Calculated properties

reaction Mo((CH3)3CN)2(N(CH3)2)* → Mo((CH3)3CN)2* + N(CH3)2* on Mo(321) | rev-vdW-DF2 | Mo-N distance in the transition state (breaking bond) 3.05 Å | magnitude of the transition state's imaginary frequency (rigid slab) 181 cm-1 | net Bader charge on the adsorbate in the transition state -1.56 e | zero-point correction to the forward barrier -0.06 eV
cubic-derived (Fm-3m) HfO2 (111) film with 5 layers of metal ions and vacuum on both sides, each surface carrying 2 added H2O per 44 Å² | r²SCAN on r²SCAN+rVV10 geometries (remark: not checked against measurements; the film left that phase as it relaxed, and what it became depends on the search; sensitive to the arrangement of H) | magnitude of the difference between its faces' vacuum levels 0.00 eV
otherwise H-covered Si(001)-2×1, reaction NH3(g) → NH2* + H* (dissociative adsorption) at the two atoms of one dimer (bare Si and bare Si), 2.36 nm² cell | transition-state theory on RPBE//r²SCAN+rVV10 (remark: r2SCAN+rVV10 missed its lab check on barriers) | log10 of the rate of crossing the barrier in s⁻¹ (from the gas at 1 Torr, per free site, 600 °C) 3.3 | log10 of the rate of crossing the barrier in s⁻¹ (from the gas at 1 Torr, per free site, 800 °C) 3.2 | log10 of the rate of crossing the barrier in s⁻¹ (from the gas at 1 Torr, per free site, 1000 °C) 3.1 | log10 of the rate constant of crossing the barrier in s⁻¹ (from the adsorbed state, 400 °C) 8.1 | log10 of the rate constant of crossing the barrier in s⁻¹ (from the adsorbed state, 600 °C) 9.2 | log10 of the rate constant of crossing the barrier in s⁻¹ (from the adsorbed state, 800 °C) 9.9
cubic scandium oxide [Ia-3], missing Sc atom (v_Sc), lowest-energy configuration for each charge state | DFT-r2SCAN (remark: not checked against measurements) | lowest principal value of the elastic dipole (positive if it expands the crystal) (charge -3, Fermi level at the valence band top) 8.4 eV | middle principal value of the elastic dipole (positive if it expands the crystal) (charge -3, Fermi level at the valence band top) 8.4 eV | highest principal value of the elastic dipole (positive if it expands the crystal) (charge -3, Fermi level at the valence band top) 16.5 eV
amorphous In-Ga-Zn oxide (In:Ga:Zn = 5:1:3), In atom (bonded to 6 O at 2.11 to 2.39 Å), defect-free, quenched sample 4 | HSE06 on r²SCAN geometries (remark: such values missed their lab check, which had only other elements; a learned potential made the glass) | quadrupole coupling C_Q of ¹¹⁵In -101 MHz
oxygen vacancy in amorphous mixed In–Zn oxide, metal ratio In:Zn = 1:3, number of atoms: 153, sample index: 4 | HSE06 (relaxed in HSE06) (remark: a learned potential made the glass; not checked against measurements; the RPA puts such levels lower in energy) | transition level below conduction band (+2/0, between each charge's most stable site) -0.23 eV
reaction of HF with GaCl2(PH2)(H2O) in water to give PH3 and GaFCl2(H2O), in pure water, 1 M undissociated molecules, continuum solvation only | LC-ωPBE-D3(BJ)/SMD//B3LYP-D4 (remark: checked against only a few measurements; the continuum hydrates HF too weakly) | Gibbs energy of reaction at 25 °C -45.3 kJ/mol
gas-phase reaction TaF4(NHMe) → TaHF4 + HN=CH2 | PBE0-D3(BJ) (remark: not checked against measurements) | reaction enthalpy at 298 K 241.3 kJ/mol | reaction entropy at 298 K and 1 bar 160 J/(mol K)
AlMe2Cl adsorbed on β-Si3N4(0001) with 6.0 OH and 6.0 NH per nm², coverage 0.67 per nm², intact | rev-vdW-DF2//r²SCAN+rVV10 (remark: not checked against measurements; counts from the monomer, though the vapour can be largely dimers; the surface is metastable, as it has a lower form; a bond of the surface opens) | adsorption energy (negative if bound) -1.42 eV
amorphous InGaZnO4 (cooled at 270 K/ps), In atom (bonded to 6 O; 3.47 Å from the defect) at interstitial H (charge -1; as a hydroxyl; nearest metals Ga at 2.2 Å, In at 2.6 Å, In at 2.6 Å, Zn at 2.9 Å and In at 3.4 Å) | DFT-r2SCAN (remark: not checked against measurements; a learned potential made the glass; it may ionize in a larger cell; metals trap two of the electrons, and in HSE06 such forms are almost never as stable as charge +1; without the cell's charged background, about 0.2 eV higher per unit of positive charge; with the core hole its sign may differ) | initial-state In 1s binding-energy shift (relative to its element's mean in the defect-free film) -0.30 eV | initial-state In 1s binding-energy shift (relative to the same atom without the defect) -0.05 eV
α-cristobalite SiO2(101) with 4.9 single silanols per nm², N atom (in C6H20InN3; bonded to 2 C and In; accepting an H bond from O) of reacted In(NMe2)3 (turned into C6H20InN3 (with H2 from the slab, on O)), coverage 0.61 per nm² | r²SCAN ΔSCF on r²SCAN+rVV10 geometries (remark: its lab check passed, but had no case like this; other products may be lower) | core-level N 1s binding energy (from the vacuum level of the adsorbate-free surface, calibrated to one measured line) 404.08 eV
reaction Ru(chd)(CO)2* → Ru(chd)(CO)* + CO* on Ru(10-11), chd: 1,3-cyclohexadiene | optB88-vdW//rev-vdW-DF2 (remark: the same calculation in rev-vdW-DF2 missed its lab check; no saddle was found on the path) | energy of the proposed path's top above the adsorbed reactant 0.12 eV